Calculations on the reaction SiHCl(g) → SiHCl* (addition to dangling bonds; the Si atom bridges the two sites) at the two atoms of one dimer (bare Si and bare Si) on (001)-oriented Si with an otherwise Cl-saturated 2×1 surface reconstruction (2.36 nm² supercell) with HSE06-D3(BJ)//r2SCAN+rVV10 (remark: its k-points omit Γ, so the gap may be too wide) yield a calculated gap of the thin slab with its surface states (before the step) of 1.56 eV, a highest occupied level of the slab (before the step, relative to vacuum) of -6.31 eV, a lowest unoccupied level of the slab (before the step, relative to vacuum) of -4.75 eV and a calculated gap of the thin slab with its surface states (with the products adsorbed) of 2.19 eV.